With MACE-MPA-0 (machine-learned potential), we obtain for SrIrSi in P4/nmm (remark: doubtful: it relaxed to a cell whose proportions differ from the given one's by over 8%) a cell volume per atom of 23 Å^3/atom.